DFT results

Fe<sub>3</sub>Co<sub>2</sub>PdNi<sub>6</sub> in Pmm2, No. 25 / EAM (force field) (remark: without LO-TO splitting) / highest Γ-point phonon frequency 302 cm⁻¹
W2Co3PtNi2 in Pmm2 / DFT (PBEsol) (remark: without LO-TO splitting) / highest Γ-point phonon frequency 276 cm⁻¹
VAu<sub>5</sub>Ag<sub>2</sub> in I4/mmm, No. 139 / r2SCAN+rVV10 (remark: without LO-TO splitting) / highest Γ-point phonon frequency 193 cm⁻¹
Al<sub>2</sub>NP in R3m, No. 160 / PET-MAD-S 1.6+D3(BJ) (machine-learned potential) (remark: without LO-TO splitting) / highest Γ-point phonon frequency 685 cm⁻¹
CoPt<sub>12</sub>Pd<sub>3</sub> in P4/mmm, No. 123 / EAM (force field) (remark: without LO-TO splitting) / highest Γ-point phonon frequency 202 cm⁻¹
FeAlGe in I4mm, No. 107 / hybrid DFT (HSE06) (remark: without LO-TO splitting) / highest Γ-point phonon frequency 406 cm⁻¹
PbHgSe<sub>2</sub> in P3m1, No. 156 / PET-OMAD-S (machine-learned potential) (remark: without LO-TO splitting) / highest Γ-point phonon frequency 184 cm⁻¹
RbK4CuAs2 in R-3m / DFT (PBEsol) (remark: without LO-TO splitting) / highest Γ-point phonon frequency 270 cm⁻¹